{"compound": "H-transfer step from adsorbed CH3C to the Ru(10-15) surface, CH3C* → CH2C* + H*", "method": "optB88-vdW//rev-vdW-DF2", "remark": "not checked against measurements", "reaction energy with each species adsorbed separately [eV]": -0.39}